compound, case, theory, Wiberg bond order from Cr to the ligand's O, lowest Wiberg bond order from Cr to oxo, highest Wiberg bond order from Cr to oxo
aqueous [CrO3(O2)]²⁻, "tetrahedral, singlet, ligand bound by 1 O; ligand, in any protonation state: peroxide", ωB97M-V/SMD//B3LYP-D4 with no outer waters, 0.82, 1.45, 1.53